Simulation summary

Hf at the Σ5 (001) twist grain boundary in fcc Rh (one solute atom per 0.72 nm²) was studied in PBEsol (remark: only its sign in r2SCAN was checked against measurements), where its Rice-Wang strengthening energy per solute atom (positive = strengthening, negative = embrittling), solute left at its as-cleaved site equals 0.26 eV.
The reaction SiCl4 → SiCl3* + Cl* (dissociative adsorption) on clean anatase-TiO2(101) (1.16 nm² cell) was studied in transition-state theory on HSE06-D3(BJ)//r2SCAN+rVV10 (remark: r2SCAN+rVV10 missed its lab check on barriers; a barrierless path may exist), where its log10 k for the surface reaction of the adsorbed reactant (k in s⁻¹, 100 °C) equals 8.9, its log10 k for the surface reaction of the adsorbed reactant (k in s⁻¹, 200 °C) equals 9.6, its log10 k for the surface reaction of the adsorbed reactant (k in s⁻¹, 300 °C) equals 10.0 and its log10 k for the surface reaction of the adsorbed reactant (k in s⁻¹, 400 °C) equals 10.3.
The point defect Cr_{Hf} in ordered Hf0.5Zr0.5O2 [Pc] (polar orthorhombic phase, Hf and Zr in alternate (001) planes, charge +1, spin 1/2, about C1 symmetry, nucleus: Zr with 7 O at 2.03 to 2.30 Å, 3.33 Å from the atom with the most spin) was studied in PBEsol on HSE06 geometries (remark: not checked against measurements; may be spin-contaminated), where its quadrupole interaction constant eQV_zz/h for zirconium-91 equals -31.3 MHz.
The point defect C_{Al} in sapphire (Al2O3) (net spin 2 μB at charge +3 and 1 μB at charge +2) was studied in HISS, where its mass-weighted lattice relaxation ΔQ between the +3 and +2 charge states equals 1.66 amu^½ Å and its maximum atomic displacement between charge states +3 and +2 equals 0.18 angstrom.
Within ωB97X-D3(BJ), gaseous TiH4 is found to have a magnitude of the dipole moment of 0.00 D.
Within rev-vdW-DF2 with HSE06 band edges, the point defect Ar_{i} in ordered In0.75Al0.25As [P-43m] (an ordered alloy, with the pure elements as reservoirs) (remark: a lower state may be missing; not checked against measurements) is found to have a formation energy ΔE_f with the Fermi level at the center of the bandgap of 3.15 eV and a ground-state defect charge for E_F − E_V = E_g/2 of 0.00 e.
The band of the symmetric Mo-O stretch of O bonded to Mo and Zn (one mode per cell) at the reacting site after the step O-H* + MoO2Cl2 → O-MoO2Cl* + HCl on hydroxylated wurtzite ZnO(0001) (5.6 bridging OH/nm²) (1.1 nm² cell) was studied in r2SCAN+rVV10 (remark: not checked against measurements; the slab has an unscreened polarization field; the product may have lower forms), where its I_IR per cell (E ⊥ surface) equals 49 km/mol.
Within HSE06 ΔSCF on r2SCAN+rVV10 geometries, a Zr atom (in C8H26N4Zr; bonded to 4 N, and to O of the surface) of reacted Zr(NMe2)4 (turned into C8H26N4Zr (with H2 from the slab, on O)) on hydroxylated m-HfO2(-111) surface with terminal OH, bridging OH and H2O coverages of 2.3, 2.3 and 2.3 nm⁻² (coverage 0.76 per nm²) (remark: not checked against measurements; other products may be lower; less sure for a transition metal in a compound) is found to have a core-level Zr 3d5/2 binding-energy shift relative to Zr bonded to 4 N in gaseous Zr(NMe2)4 of 1.26 eV.
substitutional Hf on the Ta site in amorphous Ta4N (mean over sites) was studied in RPBE on r2SCAN geometries (remark: not checked against measurements; a learned potential made the glass; some hops don't start from their lowest state; sites were chosen for an easy hop of the host's atom), where its binding energy of the solute–V_Ta pair at neighbouring sites (positive = bound) equals 0.31 eV, its activation barrier for a jump into an adjacent vacant Ta site equals 0.38 eV and its difference in vacancy-mediated diffusion activation energy from Ta self-diffusion, taken as barrier difference less vacancy binding energy equals -0.73 eV.
Within r2SCAN+rVV10, the reaction H* + H* → H2(g) (recombinative desorption) at two bonded surface atoms (Ga-H and As-H) on otherwise bare In0.5Ga0.5As(110) (1.46 nm² cell) (remark: not checked against measurements; one random arrangement of the alloy) is found to have a reaction energy including product desorption of 0.08 eV, a reaction energy, final state = products on the surface before desorption of 0.00 eV and a desorption energy of the gas-phase product of 0.07 eV.
An O atom (bonded to 3 In and 1 Ga; to 2 In and 1 Ga without the defect; 2.90 Å from the defect) at an O vacancy holding one H (charge +1; as H on metal; the missing O was bonded to 2 In and 2 Ga; nearest metals Ga at 1.8 Å, Ga at 2.6 Å, In at 2.7 Å, Ga at 3.5 Å and Ga at 3.5 Å) in amorphous In-Ga oxide (In:Ga = 2:1) was studied in r2SCAN (remark: such values missed their lab check; a learned potential made the glass; includes a lasting rearrangement of the glass), where its ¹⁷O QCC (C_Q) equals 2.57 MHz and its asymmetry η_Q of the quadrupole coupling tensor equals 0.89.
The etch step (*O)2SiF2 + HF(g) + H2O(g) → (*O)SiF3 + *OH + H2O(g) (HF breaking the Si-O back bond, with H2O as the proton's relay) on α-quartz SiO2(0001) with 9.7 F per nm² (1.44 nm² cell) was studied in r2SCAN+rVV10 (remark: the saddle may be that of another motion; charges from the smooth valence density), where its AIM atomic charge of the reacting Si at the TS geometry equals 3.29 e and its AIM atomic charge of the reacting F at the TS geometry equals -0.84 e.
Within RPBE on rescaled r2SCAN geometries, an unsupported (10-10) film with a thickness of 0.83 nm, made of Al3Ir [P63/mmc] (7 atomic layers, both faces Al-terminated, 300 K, current along [0001]) (remark: not checked against measurements) is found to have a width-normalised Sharvin conductance G_Sh/W of 1.79 G₀/nm, a ballistic conductance per unit cross-sectional area of 0.164 ×10¹⁵ S/m², a Sharvin conductance per unit area relative to the bulk value of 0.436 and a ratio of electrical conductivity to that of the bulk for a common constant relaxation time of 0.264.
Within HISS, a V_As–H complex near the pseudomorphic In0.5Ga0.5As/InP(001) interface (0.8 Å into the In0.5Ga0.5As from interface 1) (remark: one site in one model; shallow levels aren't counted; its depth differs with its charge) is found to have a most stable defect charge state with the Fermi energy at the valence-band maximum of In0.5Ga0.5As of 2 e and a stable charge state at the CBM of In0.5Ga0.5As of 0.00 e.
Within HSE06 on r2SCAN+rVV10 geometries, monoclinic P21/c Hf0.5Zr0.5O2 with 3.12% anion-site N doping and 1.56% of O sites vacant for charge compensation (clamped to the polar phase's (111) plane at -2% biaxial strain, in its own lowest orientation, one quasi-random Hf16Zr16O61N2 cell) (remark: not checked against measurements; the monoclinic phase is strongly distorted) is found to have a relative energy with respect to the ferroelectric Pca2_1 film of -22.7 meV per formula unit.
A B_{C}-Sn_{C} pair in C [Fd-3m] (charge 0, spin 1/2, about C3v symmetry, nucleus: B with 3 C at 1.54 Å and 1 Sn at 1.94 Å, part of the defect and with the most spin) was studied in r2SCAN on HSE06 geometries (remark: in a test radical the isotropic part was over 25% off the all-electron value), where its isotropic hyperfine parameter a for ¹¹B equals 108 MHz and its ¹¹B anisotropic hyperfine constant b (A∥ = a + 2b) equals 31.3 MHz.